Calculated properties

- SrCaAg$_{2}$Cu$_{2}$Si$_{4}$ (space group C222, #21): DFT-r2SCAN density of states within about 0.4 eV of the Fermi energy 0.306 states/eV per atom, highest zone-center phonon frequency of the computed cell 408.6 cm-1, formation energy referenced to the I$\bar{4}$m2 phases of SrAgCuSi$_{2}$ and CaAgCuSi$_{2}$ 4.819 meV per atom
- CrCu$_{3}$Se$_{4}$ (space group P$\bar{4}$3m, #215): DFT-r2SCAN density of states within about 0.4 eV of the Fermi energy 0.384 states/eV per atom, spin polarization P close to the Fermi level 58.20 %, maximum local spin moment 1.846 μB
- A15 Mo$_{3}$Pt: DFT-r2SCAN density of states within about 0.4 eV of the Fermi energy 0.991 states/eV per atom
- CoNiP (space group P4/nmm): DFT-r2SCAN (remark: doubtful: the average over energy may be far from the value at the Fermi level itself, and can even change the other way) density of states within about 0.4 eV of the Fermi energy 0.330 states/eV per atom